First-principles data

Task: estimate the HSE06 hybrid DFT result for Sr2MgTeO6 (C2/m).
Answer: calculated direct band gap 4.58 eV and calculated energy gap including spin-orbit interaction 4.59 eV

Q: What does HSE06 hybrid DFT give for Cs2TiGe3O9 (P63/m)?
A: The calculated direct band gap is 5.02 eV, the volumetric mass density is 4.75 g/cc and the ΔE vs. competing phases is -17 meV atom⁻¹.